{"formula": "α-cristobalite SiO2(101) with 4.9 single silanols per nm²", "case": "band of the Si-O stretch of OH bonded to Hf and Si (one mode per cell) at the reacting site after the step Si-O-H* + HfCl4 → Si-O-HfCl3* + HCl (earlier: SiCl4 binds at O-H and loses Cl as HCl, then H2O replaces the grafted group's Cl with OH, releasing HCl (three times)), 1.6 nm² cell", "xc": "rev-vdW-DF2", "remark": "such values missed their lab check in r2SCAN+rVV10; the product may have lower forms", "harmonic wavenumber [cm-1]": 807}